{"compound": "thenardite (sodium sulfate)", "space_group": "Fddd", "method": "PBE+D3(BJ)", "calculated band gap [eV]": 5.2}
{"compound": "Bi4S3Se3", "system": "sheet", "method": "DFT-PBE", "calculated lowest direct bandgap [eV]": 1.371}
{"compound": "Zr2WTiSe8", "system": "sheet", "method": "DFT-PBEsol", "remark": "doubtful", "mean density of states in a window of roughly ±0.2 eV centred on EF [states/eV per atom]": 0.483}
{"compound": "Cd2Mg6S5Se3", "space_group": "P3m1", "system": "+3% biaxial strain in the (0001) plane", "method": "DFT-PBEsol", "harmonic mean of the directional hole effective masses [m₀]": 0.445, "elastic strain energy [meV/atom]": 11.69, "average in-plane stress (tensile positive) [GPa]": 2.576}
{"compound": "scandium tantalate (ScTaO4)", "space_group": "Pmn21", "method": "HSE03", "calculated band gap [eV]": 5.5}
{"compound": "Ca2ZrTiO6", "space_group": "Amm2", "method": "DFT-PBE", "remark": "doubtful", "me* [m₀]": 1.02}
{"compound": "Sb3GaSe4Te2", "system": "sheet, +1.5% in-plane biaxial strain", "method": "PET-OMAD-S+D3(BJ) (machine-learned potential)", "min. optical phonon freq. at Γ (imag. as negative) [cm⁻¹]": 27.68}
{"compound": "Pb2HfTiO6", "space_group": "Pmm2", "system": "-3% biaxial strain in (001), no Poisson relaxation", "method": "DFT-PBE", "calculated band gap [eV]": 2.3}